DFT results

Within HSE06//r2SCAN+rVV10, the reaction O(surface) + 1/2 S2(g) → S(surface) + 1/2 O2(g) on initially bare α-quartz SiO2(0001), closed by siloxane bridges, after replacing 4.9 O per nm² by S (1.44 nm² cell) (remark: not checked against measurements) is found to have an average ΔE of reaction over the coverage range from zero to the present coverage of 2.92 eV.
Within HISS, substitutional technetium on the tin site in cassiterite (SnO2) (overall spin moment 2 μB when the defect charge is +1, 3 μB when it is 0) is found to have a mass-weighted atomic displacement between the relaxed +1 and 0 charge states of 1.39 amu^½ Å and a largest shift in atomic position between the relaxed +1 and 0 charge states of 0.11 Å.
Within r2SCAN with a full core hole, an O atom (neighbours In at 2.02 Å (which has 5 O), In at 2.03 Å (6 O), Zn at 2.09 Å (5 O); 3.99 Å from the defect) at an O vacancy (charge +2; the missing O was bonded to 4 In; nearest metals In at 2.0 Å, In at 2.6 Å, In at 2.6 Å, In at 2.7 Å and In at 3.6 Å) in amorphous In-Ga-Zn oxide (In:Ga:Zn = 4:1:1) (1 eV broadening, energy scale calibrated to ZnO's measured peak) (remark: such values missed their lab check; a learned potential made the glass; includes a lasting rearrangement of the glass) is found to have an O K-edge absorption threshold (taken at a cross-section of 0.25 Mb) of 531.19 eV, an O K-edge XAS centroid (528–548 eV) of 538.43 eV, a photon energy of the 1st of 4 absorption maxima at the oxygen K edge of 534.2 eV, an energy position of oxygen K-edge XANES peak 2 of 4 of 536.7 eV, a photon energy at the 3rd of 4 O K-edge absorption maxima of 539.1 eV and a position of the 4th of 4 absorption peaks at the O K edge of 544.9 eV.
Within B3LYP-D4/C-PCM, the second intermediate in the aqueous cleavage of the Zr-O bond of Zr(OSiH3)2(OH)-OSiH3 (a cluster model of a silicate of Zr) by H3PO4 (3 further explicit waters, etchant at 1 mol/L, a path on which the metal first binds the new group; at this point: with the bond whole and a new group other than water on the metal) is found to have a Zr–O_LG distance (LG: leaving group) of 2.325 Å.
Within HSE06 ΔSCF on r2SCAN+rVV10 geometries, a Cl atom (bonded to Si, and to Zn of the surface) of intact adsorbed SiH2Cl2 on hydroxylated wurtzite ZnO(0001), with 5.6 bridging OH per nm² (coverage 0.92 per nm²) (remark: its lab check passed, but had no case like this; the slab has an unscreened polarization field; the slab's own field lowers the top's lines by roughly 0.2 eV against the substrate's; at best metastable, as a reacted form is lower; a bond of the surface opens) is found to have a BE(Cl 2p3/2) relative to E_vac of the surface prior to adsorption (single-line experimental calibration) of 203.09 eV.
A neutral As atom on P's site in clean GaP(001)-2×4 with mixed dimers (2.36 nm² cell) was studied in ωB97M-V//r2SCAN+rVV10 (remark: r2SCAN+rVV10 missed its lab check), where its E_seg (layer 7 → layer 1), negative if favorable equals -0.31 eV, its segregation energy from the seventh atomic layer to the third atomic layer (negative if favourable) equals -0.15 eV and its ΔE_seg(7→5), negative = favourable equals -0.06 eV.
Within PBE0-D3(BJ) on r2SCAN+rVV10 geometries, the reaction Ti-O + HCl → Ti-Cl + H-O of one molecule with one Ti-O bond in amorphous SrTiO3 (at one 1.79 Å bond picked for a low transition state, with the attacked Ti bonded to 5 O, and the leaving O to 2 Ti and 1 Sr at angles of 106° and 157° to the bond) (remark: the same calculation in r2SCAN+rVV10 missed its lab check on reaction energies; a learned potential made the glass; other bonds change too; the search is unsure in glasses with a metal; the molecule falls apart with no barrier; the attacked bond doesn't fully break) is found to have a ΔrE relative to the infinitely separated molecule and glass, negative if exoergic of -1.00 eV.
Within harmonic transition-state theory on optB88-vdW//rev-vdW-DF2, SiH2OC(CH3)(CHC(CH3)(O))(ads) → SiHOC(CH3)(CHC(CH3)(O))(ads) + H(ads) on Pt(111) (remark: the same calculation in rev-vdW-DF2 missed its lab check on barriers; the saddle is mainly another motion than the bond's breaking) is found to have a log10 of the forward rate constant in s⁻¹ at 200 °C of 11.7, a log10 of the forward rate constant in s⁻¹ at 300 °C of 11.9, a log10 of the forward rate constant in s⁻¹ at 400 °C of 12.1 and a log10 kb (s⁻¹ per site, unit coverages) at 300 °C of 3.2.
an extra Ti atom in organosilicate glass (SiCOH) with CH2 as a quarter of its bridges (charge state 0, ground-state site in each structural model, averaged over models) was studied in r²SCAN (remark: not checked against measurements; the glass is a bond-switching model), where its dissolution energy relative to bulk Ti equals 2.03 eV and its incorporation energy relative to an isolated Ti atom equals -2.62 eV.
near-interface In_Si in an a-SiO2/a-InGaZnO4 stack (at a depth of 0.9 Å in amorphous SiO2 from interface 2, 4-fold coordinated by O) was studied in HSE06 (remark: one site in one model; this method missed its lab check), where its isotropic HFCC (17O) of the atom with the largest spin population, charge state 0 equals -52.6 MHz.
diffusion of subsurface C toward the Mo(100) surface (from the preferred subsurface site in the top 2.15 Å to the preferred adsorption site, at 1.3 C atoms per nm²) was studied in RPBE + harmonic transition-state theory on rescaled rev-vdW-DF2 geometries and vibrations (remark: the same calculation in rev-vdW-DF2 missed its lab check), where its log₁₀(k/s⁻¹) at 200 °C equals -9.3, its log₁₀(k/s⁻¹) at 300 °C equals -5.3 and its log₁₀(k/s⁻¹) at 400 °C equals -2.6.
Within HSE06 on r2SCAN geometries, an In atom (neighbours O at 2.07, 2.09, 2.18 and 2.21 Å; nearest metal Zn at 2.99 Å; 2.61 Å from the defect) at an O vacancy holding one H (charge 0; as H on metal; the missing O was bonded to 2 In and 2 Zn; nearest metals In at 2.0 Å, Zn at 2.1 Å, Zn at 2.3 Å, In at 2.6 Å and Zn at 2.7 Å) in a-In-Zn-O (cation ratio In:Zn = 1:3) (remark: not checked against measurements; a learned potential made the glass; it may ionize in a larger cell; this method's Ga and In couplings were 30 to 70% too small in two measured radicals; the isotropic part lacks core polarization; this form is never the stable one in HSE06) is found to have an isotropic hyperfine constant A_iso of ¹¹⁵In of 1223 MHz, an A_min(¹¹⁵In) (hyperfine principal value of smallest magnitude) of 1173 MHz, a middle eigenvalue of the In-115 hyperfine matrix (ordered by magnitude) of 1175 MHz and a principal hyperfine parameter Aii of ¹¹⁵In (largest in magnitude) of 1320 MHz.
Within transition-state theory on rev-vdW-DF2//r2SCAN+rVV10, the etch step HF(g) → F (on 1 Al) + H (on 1 O), with the surface's O-Al and O-Al parted (HF splitting its H-F bond, starting over Al and O) on a-Al2O3 with 7.2 F atoms/nm² (in-plane cell area of 1.11 nm²) (remark: not checked against measurements; one patch of a glass that a learned potential made; the surface is metastable, as it has a lower form) is found to have a log10 of the rate constant in s⁻¹ for reaction from the adsorbed state at 25 °C of 6.4, a log10 of the rate constant in s⁻¹ for reaction from the adsorbed state at 250 °C of 9.3 and a log10 of the rate constant in s⁻¹ for reaction from the adsorbed state at 600 °C of 10.8.
A C atom (bonded to 3 H and Al; C-Al 1.96 Å) of intact adsorbed AlMe3 on clean m-HfO2(-111) (surface concentration Γ = 0.76 nm⁻²) was studied in PBEsol ΔSCF on r2SCAN+rVV10 geometries (remark: its lab check passed, but had no case like this), where its BE(C 1s) relative to E_vac of the surface prior to adsorption (single-line experimental calibration) equals 288.11 eV.
Within TASK, arsenic vacancy near the interface of (110)-oriented In0.5Ga0.5As with Al2O3 (3.1 Å into the In0.5Ga0.5As from interface 1, the upper (110) face of In0.5Ga0.5As against Al2O3, site bonded to 2 Ga + 2 In) (remark: one site in one model; one charge is only metastable; the same calculation in HSE06 missed its lab check) is found to have an Et − Ev (+3/+2), In0.5Ga0.5As of -0.09 eV.
A C atom (in C9H24N3Zr; bonded to 2 H, N and C; one of 3 alike) of the adsorbed product of the step O-H* + Zr(NEtMe)4 → O-Zr(NEtMe)3* + HNEtMe on La2O3(0001) (hexagonal, hydroxylated, 10.0 OH/nm²) (surface concentration Γ = 0.83 nm⁻²) was studied in r2SCAN ΔSCF on r2SCAN+rVV10 geometries (remark: not checked against measurements; one of several forms of this termination; the surface is metastable, as it has a lower form; the product may have lower forms), where its initial-state part of the C 1s shift (relative to C bonded to 2 H, N and C in gaseous Zr(NEtMe)4) equals -0.41 eV.
Within r²SCAN, Y on Al's site next to interstitial N in wurtzite AlN in P63mc (charge +3, C1 symmetry, atom: the defect's N, with 2 N, 1 Al and 1 Y as neighbours) (remark: the structure may be metastable in r2SCAN) is found to have a largest eigenvalue of the on-site force-constant matrix (all other atoms held fixed) of 71.0 eV/Å², an intermediate principal value of the onsite force-constant tensor Φii (all other atoms clamped) of 31.4 eV/Å² and a self-force constant along the softest principal axis with the rest of the lattice frozen of 15.8 eV/Å².
Within RPBE//rev-vdW-DF2, the reaction Ru(Me-amd)2(CO)2* → Ru(Me-amd)(CO)2* + Me-amd* on Ru(0001) precovered with 5.7 NH per nm² (1.59 nm² cell, Me-amd: N,N'-dimethylacetamidinate) (remark: the clean surface was searched harder than the layer; it binds differently on the clean surface) is found to have a ΔETS relative to the clean surface (gas-phase reference for both) of 2.33 eV.
The reaction Ge-H* + ZrCl4 → Ge-Cl* + ZrHCl3 (ligand's swap with surface hydrogen) on Ge(100)-2×1 with both atoms of every dimer capped by a single H (surface supercell of 1.28 nm²) was studied in rev-vdW-DF2//r2SCAN+rVV10 (remark: not checked against measurements), where its adsorption energy before reaction, E(adsorbed) − E(separated) equals -0.48 eV, its overall reaction energy, from separated reactants to separated products equals 1.28 eV, its product-complex energy relative to the separated reactants (products adsorbed, not yet desorbed) equals 0.53 eV and its desorption energy of the gaseous product equals 0.75 eV.
interstitial H in amorphous In-Zn oxide (In:Zn = 5:1) (174-atom sample no. 4, Fermi level at the conduction band minimum, against ½H2) was studied in DD-PBE0 (remark: a learned potential made the glass; the activation energy is too high, to judge by measurements), where its sum of the lowest formation energy and the long-range migration barrier, charge +1 equals -0.04 eV.
Within HISS, interstitial H in cubic Y2O3 in Ia-3 (net spin 1 μB at charge 0 and 0 μB at charge -1, in a metastable form at charge 0) (remark: one charge is never the lowest (negative U); this method missed its lab check) is found to have a trap level Et − Ev (1-/0) of 2.31 eV and a trap depth Ec − Et (1-/0) of 4.11 eV.
Within LAK + Landauer transport, Ag substituting for Al at the Σ5 (310)[001] symmetric tilt grain boundary in θ-CuAl2 (2.2 solute atoms per nm²) (remark: the same calculation in r2SCAN missed its lab check on pure metals' clean boundaries; may include another fault beside the boundary; may not be converged) is found to have a solute-induced increase in specific grain boundary resistance of 0.124 fΩ m², a resistance–area product (RA) of 0.648 fΩ m², a mean electron reflection probability of 37.1 % and a Landauer–Büttiker conductance per unit area of 0.5721 ×10¹⁵ S/m².
Within r2SCAN ΔSCF on r2SCAN+rVV10 geometries, an I atom (bonded to Si of the surface) of reacted SiH2I2 (split into FH2ISi (with F from the slab, with no bond to the surface) and I (on Si)) on Si(100)-(2×1), with one F on each dimer atom (coverage 0.85 per nm²) (remark: not checked against measurements; other products may be lower) is found to have an I 3d5/2 binding energy shift relative to I bonded to Si in gas-phase SiH2I2 of -0.90 eV, an I 3d5/2 CLS in the initial-state approximation, relative to I bonded to Si in isolated SiH2I2 molecules of 1.00 eV and an electronic relaxation part of the iodine 3d5/2 XPS shift, referenced to I attached to Si in SiH2I2 vapour of -1.90 eV.
Within r2SCAN+rVV10//rev-vdW-DF2, SiHCl3(ads) → SiHCl2(ads) + Cl(ads) over Si-precovered (14.4 per nm²) Ru/Si-terminated RuSi(110) of the CsCl type (A = 0.97 nm²) (remark: not checked against measurements; the surface itself rearranges) is found to have a ΔE_rxn (species adsorbed separately) of -0.41 eV.
Within r2SCAN+rVV10, the band of the O-H stretch of weakly hydrogen-bonded OH bonded to Si (3 modes per cell) at the reacting site after the step O-H* + HfCl4 → O-HfCl3* + HCl on (0001)-oriented SiC (4H polytype) with one OH bonded to each uppermost silicon atom (simulation cell of 1.0 nm²) (remark: an idealized termination; the product may have lower forms) is found to have a mean length of the bonds involved in the stretch of 0.969 Å, a k∥ (Cartesian, interatomic, along the bond) of 46.6 eV/Å² and a H···O hydrogen-bond length of 2.35 Å.
Within PBE0-D3(BJ)//ωB97X-D3(BJ), the gas-phase ion-pair formation e⁻ + Mo(NtBu)2(NMe2) → Mo(NtBu)2⁻ + NMe2⁺ (rearranged) + e⁻ (remark: not checked against measurements) is found to have a 0 K thermochemical threshold energy of 8.12 eV.
Within HSE06 on r2SCAN geometries, an O atom (bonded to 3 Ga; 3.13 Å from the defect) at interstitial H (charge +1; as a hydroxyl; nearest metals Ga at 2.3 Å, Zn at 2.6 Å, Zn at 2.6 Å, Ga at 3.0 Å and Zn at 3.3 Å) in a-Ga-Zn-O (cation ratio Ga:Zn = 2:1) (remark: such values missed their lab check; a learned potential made the glass) is found to have a C_Q(¹⁷O) of 6.19 MHz.
Within HSE06-D3(BJ)//r2SCAN+rVV10, the ligand transfer F* + BBr3 → Br* + BFBr2, which hands Br to a top La atom (originally bonded to 9 F) on (0001) LaF3 surface (cell area 1.33 nm²) (remark: not checked against measurements) is found to have a ΔE_min of the bound states found relative to the separated reactants of -2.57 eV and a ΔE (most strongly bound state found → separated products) of 1.54 eV.
gas-phase silyl group transfer between SnCl4 and Si2Cl6 producing Sn(SiCl3)Cl3 and SiCl4 was studied in ωB97M-V//ωB97X-D3(BJ) (remark: not checked against measurements), where its ΔH of reaction at 298 K equals -44.5 kJ mol⁻¹, its reaction free energy ΔG at 100 °C and 1 bar equals -46.7 kJ mol⁻¹, its reaction free energy ΔG at 200 °C and 1 bar equals -47.3 kJ mol⁻¹, its reaction free energy ΔG at 300 °C and 1 bar equals -47.9 kJ mol⁻¹ and its reaction free energy ΔG at 400 °C and 1 bar equals -48.5 kJ mol⁻¹.
Within r²SCAN, an In atom (bonded to 6 O; 3.69 Å from the defect) at interstitial H (charge -1; as a hydroxyl; nearest metals In at 2.7 Å, In at 2.8 Å, In at 2.9 Å, In at 3.2 Å and In at 3.7 Å) in a-In2O3 (remark: not checked against measurements; a learned potential made the glass; metals trap two of the electrons, and in HSE06 such forms are almost never as stable as charge +1; without the cell's charged background, about 0.2 eV higher per unit of positive charge; with the core hole its sign may differ) is found to have an initial-state chemical shift of the In 1s binding energy from its mean in the defect-free film of -0.38 eV and an In 1s binding energy shift in the initial-state approximation, relative to the same atom without the defect of 0.19 eV.
P migration by the interstitial mechanism in Ni3Si in Pm-3m (on the way P takes a site of Ni and pushes that atom out, under 1 bar each of PH3 and H2, as if the solution stayed dilute and no compound formed) was studied in r2SCAN+rVV10 + harmonic transition-state theory on rescaled r2SCAN geometries and vibrations (remark: not checked against measurements; the small cell strains the interstitial, raising its energy; the small cell strains the saddle, raising its energy; one saddle of the network is mostly a move of host atoms, with an assumed prefactor; one hop wasn't confirmed by a DFT saddle, so a barrier may be higher), where its log10 permeability in atoms/(m·s) at 100 °C equals -22.8, its log10 permeability in atoms/(m·s) at 400 °C equals -2.4 and its log10 permeability in atoms/(m·s) at 800 °C equals 7.2.
Within LAK on r2SCAN geometries, a Zn atom (bonded to 3 O; to 4 O without the defect; 2.48 Å from the defect) at an O vacancy (charge 0; the missing O was bonded to 2 Ga and 1 Zn; nearest metals Ga at 1.6 Å, Ga at 1.8 Å, Zn at 2.5 Å, Zn at 3.0 Å and Zn at 3.4 Å) in a-Ga-Zn-O (cation ratio Ga:Zn = 1:5) (remark: such values missed their lab check; a learned potential made the glass) is found to have a C_Q (e²qQ/h) of ⁶⁷Zn of 44.9 MHz.